Computed values

[r2SCAN meta-GGA] IrAu2Zn6 [C2/m]: average bond length from Au to its 12 closest atoms = 2.791 Å
[DFT (PBEsol)] Cu₂Au₄Ag₄Mn [Cm]: average bond length from Au to its 12 closest atoms = 2.816 Å, average bond length from Ag to its 12 closest atoms = 2.816 Å
[DFT (PBEsol)] Au₃AgPd₄V₄ [C2] (remark: doubtful): average bond length from Au to its 12 closest atoms = 2.750 Å, average bond length from Ag to its 12 closest atoms = 2.752 Å